Calculated properties

formula; case; method; remark; result
tungsten on the hafnium site near the interface of a-HfO2 on a-SiO2; 0.3 Å into the amorphous HfO2 from interface 2, at a site bonded to 7 O, Fermi level at the VBM of amorphous HfO2, against bcc W and hcp Hf; r²SCAN; "one site in one model; not checked against measurements"; "formation energy (charge 0) 6.28 eV; formation energy (charge -1) 9.62 eV"
an O vacancy in amorphous In-Ga-Sn-Zn oxide (In:Ga:Sn:Zn = 2:1:1:2); mean over sites, Fermi level at the conduction band minimum, against ½O2; HSE06; "a learned potential made the glass; not checked against measurements"; formation energy (charge +2) 2.75 eV
Al(dmap)Cl adsorbed on Al/Cu-terminated η2-CuAl(001) (axes b < c < a); dmap: 1-dimethylamino-2-propoxide; rev-vdW-DF2; this method missed its lab check; formation energy (against Al(s), CH4(g), H2O(g), NH3(g), HCl(g) and H2(g)) 0.10 eV
cyclo[CH2CH2CH2CHCHCH] adsorbed on Si/Ti-terminated C54-TiSi2(131) (axes a < b < c); -; RPBE//rev-vdW-DF2; the same calculation in rev-vdW-DF2 missed its lab check; formation energy (against CH4(g) and H2(g)) 6.41 eV
HCOO on CO/Mo(110) at a precoverage of 7.1 CO/nm²; in-plane cell area 1.12 nm²; RPBE//rev-vdW-DF2; the same calculation in rev-vdW-DF2 missed its lab check on clean surfaces; "formation energy (against H2O(g), CH4(g) and H2(g)) 1.45 eV; change in adsorption energy from the clean surface (positive if weaker) 0.47 eV"
one H sitting in an O vacancy of amorphous In-Ge oxide having In:Ge = 5:1; averaged over sites, E_F = CBM, ½O2 and ½H2 references; r²SCAN; "a learned potential made the glass; not checked against measurements"; formation energy (charge +1) 2.73 eV
V_Ga near the Al2SiO5/GaN(0001) interface; Ga-polar (0001) GaN/Al2SiO5 interface 1, 6.1 Å deep in GaN, 4 N neighbours, E_F = E_VBM(GaN), referenced to α-Ga; HSE06; "one site in one model; the defect moves or rebonds away from this site; not converged with the cell's size; a hybrid's energy for a metal is a doubtful reference; not checked against measurements"; formation energy (charge +3) 4.45 eV
Cl on O's site in amorphous In-Zn oxide (In:Zn = 5:1); mean over sites, Fermi level at the conduction band minimum, against ½Cl2 and ½O2; r²SCAN; "a learned potential made the glass; not checked against measurements; some sites trap no further electrons"; formation energy (charge +1) 0.53 eV
Al(C2H5)(acac)/Al-terminated NiAl(100); acac: acetylacetonate; RPBE//rev-vdW-DF2; the same calculation in rev-vdW-DF2 missed its lab check; formation energy (against Al(s), CH4(g), H2O(g) and H2(g)) 4.85 eV
HCO on (211)-oriented iridium with a preadsorbed MeCp density of 1.6 × 10¹⁴ cm⁻²; in-plane cell area 1.82 nm²; r2SCAN+rVV10//rev-vdW-DF2; the same calculation in rev-vdW-DF2 missed its lab check on clean surfaces; formation energy (against CH4(g), H2O(g) and H2(g)) 0.71 eV
SiHSi adsorbed on Rh(100); -; RPBE//rev-vdW-DF2; "the same calculation in rev-vdW-DF2 missed its lab check; an adsorbate has partly split"; formation energy (against SiH4(g) and H2(g)) -3.83 eV
interstitial nitrogen near the interface between amorphous Al2O3 and the underlying amorphous InGaZnO4; 1.1 Å into the amorphous InGaZnO4 from interface 1, bonded to 1 Ga + 2 O at charge +3, bonded to 1 Al + 1 Ga + 1 O + 1 Zn at charge -1, Fermi level at the VBM of amorphous InGaZnO4, against N2 molecules; r²SCAN; "one site in one model; not converged with the cell's size; not checked against measurements"; formation energy (charge +3) -0.35 eV